Computed values

Crystal; Case; Theory; Remark; Vacuum level of the positively polarized surface relative to the negatively polarized surface [eV]
freestanding (111)-oriented Hf₀.₅Zr₀.₅O₂ thin film 5 cation layers thick, cut from the ferroelectric orthorhombic Pca2_1 phase; Ps along c, interleaved Hf and Zr atomic layers, double-sided H₂O adsorption, 2 per side per 45 Å² cell; PBEsol on r2SCAN+rVV10 geometries; "not checked against measurements; sensitive to the arrangement of H"; -1.30
freestanding (101)-oriented HfO₂ thin film 12 cation layers thick, cut from the ferroelectric orthorhombic Pca2_1 phase; bulk polarization along c, pristine surfaces; r2SCAN on r2SCAN+rVV10 geometries; "not checked against measurements; it may have no barrier to the lower form; only metastable"; -4.12
freestanding (111)-oriented ZrO₂ thin film 5 cation layers thick, cut from the ferroelectric orthorhombic Pca2_1 phase; P ∥ c, 3 H₂O(ads) per face, 46 Å² cell; r2SCAN on r2SCAN+rVV10 geometries; "not checked against measurements; sensitive to the arrangement of H"; -1.73